Computed values

Experiment gives unstrained AlSb (F-43m) a static permittivity of 11 (300 K).
Q: What does GGA-PBE give for wurtzite AlSb (+0.5% equibiaxial strain in (11-20)) (remark: doubtful)?
A: The static dielectric constant ε_0 is 13.

Q: What does GGA-PBEsol give for anti-CdCl2-type Cs2O (-1.2% equibiaxial strain in (0001))?
A: The static dielectric constant ε_0 is 12.

Experimentally, Hf0.5Zr0.5O2 (alloy, Pca21) has a static permittivity of 33.66 (at 100 kHz, 12 nm ALD ferroelectric film between TiN electrodes, annealed at 500 °C, from butterfly-shaped voltage sweep, capacitance-voltage).
Q: What does GGA-PBEsol give for ordered Hf0.5Zr0.5O2 (space group P-4m2)?
A: The static dielectric constant ε_0 is 55.

In the lab, SiC (4H, P63mc) at ambient pressure shows a static permittivity of 9.7 (300 K).
Task: estimate the GGA-PBEsol result for 4H-SiC (space group P63mc) (at 8 GPa).
Answer: static dielectric constant ε_0 10